hcp Zn (initial space group Cmcm) was studied in r2SCAN, where its basal-plane resistivity scaling figure of merit (ρ$_{0λ}$) equals 10.29 10⁻¹⁶ Ω m², its c-axis resistivity–mean free path product equals 7.657 10⁻¹⁶ Ω m² and its energy relative to hcp equals 0.00 meV atom⁻¹.

MoRu (space group P-6m2) was studied in optB88-vdW, where its basal-plane resistivity scaling figure of merit (ρ$_{0λ}$) equals 5.378 10⁻¹⁶ Ω m² and its c-axis resistivity–mean free path product equals 7.102 10⁻¹⁶ Ω m².